Al on La's site next to a vacancy of O in hexagonal La2O3 (P-3m1) (charge +1, spin 1/2, on the O site with 6 La at a mean 2.73 Å, about Cs symmetry, nucleus: La with 7 O at 2.38 to 2.70 Å, 6.15 Å from the atom with the most spin) was studied in r2SCAN on HSE06 geometries (remark: the isotropic part lacks core polarization), where its ¹³⁹La isotropic hyperfine coupling constant equals 14.4 MHz and its lanthanum-139 axial hyperfine parameter b (with A∥ = a + 2b) equals 0.25 MHz.
Within RPBE//r2SCAN+rVV10, the reaction CH3* + H* → CH4(g) (recombinative desorption) at two bonded surface atoms (B-CH3 and N-H) on otherwise clean GaN(10-10) surface (1.32 nm² cell) (remark: not checked against measurements) is found to have a reaction energy ΔE$_r$ to the isolated products of -0.13 eV, a reaction energy to the adsorbed products, before desorption of 0.01 eV and a ΔE$_{des}$ of the gaseous product of -0.14 eV.
Within DFT-r2SCAN, an O atom (bonded to 1 Ga and 2 Zn; 2.98 Å from the defect) at an O vacancy with one H 2.9 Å away (charge -1; as H on metal; the missing O was bonded to 3 Ga; the metals nearest to the vacant site are Ga at 1.6 Å, Ga at 1.6 Å, Ga at 2.1 Å, Ga at 3.4 Å and Ga at 3.4 Å) in amorphous GaZnO_x (Ga/Zn = 5/1) (remark: not checked against measurements; a learned potential made the glass; metals trap two of the electrons; without the cell's charged background, about 0.2 eV higher per unit of positive charge; with the core hole its sign may differ) is found to have an initial-state oxygen 1s core-electron binding energy minus its mean value in the film without defects of -0.65 eV and an O 1s binding energy shift without final-state effects, relative to the same atom in the absence of the defect of -0.29 eV.
A $\mathrm{O_{i}}$ center in HfZrO$_4$ (#7) (net spin 0 μB at charge 0 and 1 μB at charge -1) was studied in HISS (remark: a lower electronic state was found; one charge is never the lowest (negative U); the host also self-traps holes; such barriers missed their lab check, and real ones can be far lower), where its hole capture barrier E$_b$ (classical, CCD, initial charge state q = -1) equals 0.00 eV.
Os on Al's site in wurtzite AlN (P63mc) (net spin 1 μB at charge 0 and 2 μB at charge -1) was studied in HISS (remark: such values missed their lab check), where its vertical PL energy, conduction band electron captured by the defect at q = 0 equals 1.56 eV, its Franck-Condon photoionization energy for electron release from charge -1 equals 3.09 eV, its vertical emission energy for radiative capture of a hole by the defect in charge state -1 equals 3.53 eV and its Franck-Condon photoionization energy for hole release from charge 0 equals 5.05 eV.
O on P's site next to Si on In's site in zinc-blende InP (F-43m) (in its lowest form at each charge) was studied in DFT-HSE06, where its minimum principal component of the elastic dipole tensor, charge state +2, Fermi level at the valence band maximum (positive for expansion) equals -10.8 eV, its intermediate principal double-force moment of the defect (elastic dipole, positive = expansive), charge +2, Fermi level at the top of the valence band equals -2.7 eV and its P$_1$ in the +2 charge state for E$_F$ = E$_v$ (elastic dipole principal values ordered P$_1$ ≥ P$_2$ ≥ P$_3$, positive for dilatation of the crystal) equals -0.9 eV.
Within RPBE//rev-vdW-DF2, the reaction SiH3Cl* → SiH2Cl* + H* on Ni/Si-terminated NiSi(111) precovered with 1.7 CH2CHCH2 per nm² (1.16 nm² cell) (remark: the barrier may be too low, as DFT didn't follow the whole path; the reactant is unbound in this method, so this means little) is found to have a forward activation barrier from the adsorbed reactant of 0.03 eV.
Ti(NMe2)4 adsorbed on GaN(0001), with NH2 on three in four of the top Ga atoms and NH3 on the rest (coverage 0.95 per nm², intact) was studied in r2SCAN+rVV10 (remark: the slab has an unscreened polarization field), where its E$_{def}$,surf equals 0.01 eV, its adsorbate distortion energy equals 0.08 eV, its interaction energy of adsorbate and substrate frozen in their adsorbed geometries equals -0.78 eV and its nonlocal dispersion contribution to the adsorption energy equals -0.56 eV.
Within DFT-HSE06, S on O's site next to a vacancy of O in α-quartz SiO2 (P3221) (charge +1, spin 1/2, about C1 symmetry, nucleus: O with 2 Si at 1.61 to 1.63 Å, 1.63 Å from the atom with the most spin) (remark: this charge is never the stable one) is found to have an integrated p spin density inside the atomic PAW sphere of 0.052 electrons.
gaseous Y(NMe2)3 (name: tris(dimethylamido)yttrium) was studied in ωB97M-V//ωB97X-D3(BJ), where its N 2p contribution to the orbital from which the electron is removed in vertical ionisation equals 74 %, its H 1s contribution to the orbital from which the electron is removed in vertical ionisation equals 18 % and its r.m.s. radius of the orbital that loses an electron on vertical ionisation equals 1.9 Å.
An O atom (bonded to 2 In and 2 Zn; 3.00 Å from the defect) at interstitial H (charge -1; as a hydroxyl; nearest metals In at 2.7 Å, In at 2.8 Å, Zn at 2.9 Å, In at 3.2 Å and In at 3.3 Å) in a-InGaZnO (In:Ga:Zn = 10:1:1) was studied in LAK on r2SCAN geometries (remark: such values missed their lab check; a learned potential made the glass; it may ionize in a larger cell; metals trap two of the electrons, and in HSE06 such forms are almost never as stable as charge +1), where its electric quadrupole coupling constant C_Q of the O-17 nucleus equals 1.63 MHz.
Within LC-ωPBE-D3(BJ)/SMD//B3LYP-D4, aqueous H$_2$O$_2$ with NH$_3$ oxidizing the Ge-Ge bond of the germanium model cluster Ge(GeH$_3$)$_3$-GeH$_3$ (3 further explicit waters, etchant at 1 mol/L, its parts already together, one-step oxidation) (remark: this method missed its lab check; ωB97M-V's barriers for Ge and SiGe are far above those from measured etch rates) is found to have a Gibbs free energy barrier at 25 °C (largest rise from the reactants or any preceding minimum) of 164.3 kJ/mol and a log10(k$_{Eyring}$/s⁻¹) per bond at 25 °C with 1 mol/L pre-associated etchant of -16.0.
Within RPBE on r2SCAN geometries, a $\mathrm{Ti_{Ni}}$ center in cubic Ni$_3$Si (#221) (remark: not checked against measurements) is found to have a Ti impurity formation energy, referenced to bulk Ti and bulk Ni of -0.12 eV.
S at a vacancy trap on the Si sublattice of orthorhombic TiSi (#62) was studied in PBEsol on rescaled r2SCAN geometries (remark: not checked against measurements), where its log10 of the vacancy-to-host-atom ratio at which half of the sulfur is trapped at 100 °C equals -73.1, its log10 of the vacancy-to-host-atom ratio at which half of the sulfur is trapped at 400 °C equals -40.8 and its log10 of the vacancy-to-host-atom ratio at which half of the sulfur is trapped at 800 °C equals -25.9.
Within ωB97M-V/SMD//B3LYP-D4 with 12 explicit outer waters, [Ru(C$_6$H$_5$O$_7$)(H$_2$O)$_3$]- (solvent: water) (octahedral, singlet, ligand bound by 1 alcohol OH and 2 carboxyl O, protonated at coordinated alcohol O; ligand, in any protonation state: citrate) (remark: a structure keeps a stray imaginary mode) is found to have a total IAO charge of the explicit outer hydration shell of -0.13 e.
Within DFT-r2SCAN, the recoil ejection of F from the surface of fluorinated α-Al$_2$O$_3$ (0001) with terminal and bridging F coverages of 5.1 and 5.1 nm⁻² (kick along the outward normal to the F atom, which has 3 F-Al bonds to the surface and lies 2.33 Å below the highest atom, 1.37 nm² cell at 0 K) (remark: not checked against measurements) is found to have a neutral F removal energy at frozen geometry of 7.90 eV.